Simulation summary

bilayer of BiTeCl (Cl-Bi-Te from the bottom) on BiTeCl (Te-Bi-Cl from the bottom) sliding from AbC AcB to AbC BaC stacking, bottom-up stacking notation, uppercase anions / rev-vdW-DF2 (remark: the same calculation in r2SCAN+rVV10 missed its lab check; sensitive to the choice of valence shells) / Frenkel–Kontorova width of a shear-type domain wall 2.63 nm
parallel bilayer GaSe sliding from the AbbA BccB to the AbbA CaaC configuration, P_⊥ = 2 GPa, sites bottom → top, anions uppercase / optB86b-vdW (remark: the same calculation in r2SCAN+rVV10 missed its lab check; sensitive to the choice of valence shells) / Frenkel–Kontorova width of a shear-type domain wall 2.83 nm